DFT results

compound; system; method; remark; normal stress under 17.25% tensile strain [GPa]; normal stress under 18% tensile strain [GPa]; normal stress under 21% tensile strain [GPa]; normal stress under 24% tensile strain [GPa]
Σ51 (117)[1-10] symmetric tilt grain boundary in fcc Cu; 48-site bicrystal, 2.5 Å wide at its narrowest, GBs every 12 Å, 450 eV basis cutoff, strained along the GB normal at 0 K with lateral lattice constants fixed, ε = 0 at the pristine bicrystal length, positive = tensile; RPBE; not fully relaxed; 9.1; 8.4; 8.9; 8.7